{"compound": "α-Al2O3(0001) hydroxylated to 15.3 bridging OH per nm²", "system": "recoil ejection of H from the surface, individual trajectory of hydrogen recoiling perpendicularly outward from the very top of the slab, initial kinetic energy 5.321 eV, 1 H–O bond to the surface, 0 K, 1.37 nm² cell", "method": "r2SCAN molecular dynamics", "force pulling the H back (at 1.87 fs) [eV/Å]": 5.86, "force pulling the H back (at 4.96 fs) [eV/Å]": 1.90, "force pulling the H back (at 10.49 fs) [eV/Å]": 0.31, "force pulling the H back (at 17.9 fs) [eV/Å]": 0.07, "force pulling the H back (at 26.05 fs) [eV/Å]": 0.03}
{"compound": "diamond(100)-(2×1), with one H on each dimer atom", "system": "recoil ejection of H from the surface, individual trajectory of hydrogen recoiling perpendicularly outward from the very top of the slab, initial kinetic energy 4.908 eV, 1 H–C bond to the surface, 0 K, 1.01 nm² cell", "method": "r2SCAN molecular dynamics", "force pulling the H back (at 1.88 fs) [eV/Å]": 4.16, "force pulling the H back (at 4.46 fs) [eV/Å]": 2.88, "force pulling the H back (at 8.46 fs) [eV/Å]": 0.83, "force pulling the H back (at 14.17 fs) [eV/Å]": 0.32}